Formula  Symmetry  System  Theory  Result  experimental value
IrP$_2$  P2$_1$/c  -  LDA  calculated band gap 0.77 eV  optical gap 1.1 eV (298 K)
ReWMo$_2$O$_{12}$  Imm2  -  PBEsol  volume 13.7 Å³ per atom  -
ScInN2  C2/m  +1% biaxial strain in the (001) plane  PET-MAD-S 1.6 (machine-learned potential)  energy relative to the unstrained cell 2.644 meV/atom; mean in-plane stress, positive in tension 3.497 GPa  -
MnS  Cmc2$_1$  -  HSE06  calculated band gap 3.50 eV  -